DFT results

Calculations on ordered In0.875Al0.125Sb [No. 216] with r2SCAN yield a large-polaron binding energy for holes of 3 meV and a Fröhlich polaron binding energy Ep (electron) of 1 meV.
With r2SCAN, we obtain for InPdTm [No. 189] a ρ (I ∥ a) at 300 K of 67 μΩ cm and a c-axis resistivity at 300 K of 27 μΩ cm.